{"formula": "Ga2BAs3", "sg": "Imm2", "xc": "r²SCAN", "atomic volume [Å³/atom]": 19.4}
{"formula": "LaRh2Zn3", "sg": "P6/mmm", "xc": "PET-MAD-S 1.6 (machine-learned potential)", "Voigt–Reuss–Hill shear modulus [GPa]": 33.53, "Hill-averaged Young's modulus [GPa]": 90.88, "elastic stiffness constant C11 [GPa]": 120.5, "elastic stiffness constant C12 [GPa]": 83.97, "elastic stiffness constant C13 [GPa]": 92.31, "elastic stiffness constant C33 [GPa]": 189.9}